Simulation summary

Within PET-OMat-S (machine-learned potential), trigonal ordered Mg0.25Cd0.75Se0.25Te0.75 (P3m1) ((0001) in-plane biaxial strain of -1.2%) is found to have an elastic strain energy of 2.012 meV per atom and an average in-plane stress (tensile positive) of -0.804 GPa. Within HSE06 hybrid DFT, tetragonal Nb2MnPt9 (P4/mmm) is found to have a N(E) within ~0.4 eV of E_F of 0.300 states/eV per atom, a spin polarization around the Fermi energy of 1.98 % and a largest atomic spin magnetic moment of 4.489 μB. hexagonal lutetium monotelluride (LuTe) (P-6m2) was studied in SCAN, where its N(E) within ~0.2 eV of E_F equals 0.957 states/eV per atom and its mean carrier speed at the Fermi energy equals 3.926 10⁵ m/s. tetragonal LiLuCl4 (I41/a) ((100) in-plane biaxial strain of -1.2%) was studied in r2SCAN meta-GGA (remark: doubtful), where its hole effective mass (harmonic mean over directions) equals 1.951 m0. Within r2SCAN meta-GGA, monoclinic Co4Ag3Al (Cm) (FM ordering) is found to have a lattice parameter along the a axis of 9.246 angstrom, a b lattice parameter of 2.866 angstrom, a c-axis length of 8.843 angstrom, a crystal density of 8.814 g cm⁻³, a mean nearest-neighbor separation of 2.507 angstrom and a β (conventional cell) of 109.5 °. rhombohedral Sn2LaTaO6 (R-3) was studied in DD-r2SCANH, where its theoretical energy band gap equals 4.07 eV. triclinic ordered Al0.75In0.25PS3Se (P1) (constrained to the Al3GaP4S12Se4 lattice) was studied in r2SCAN meta-GGA, where its electron band mass equals 0.79 m0. Within HSE06 hybrid DFT, TlCrF6 (R-3) (+0.75% biaxial strain in the (0001) plane) is found to have a theoretical energy band gap of 3.27 eV.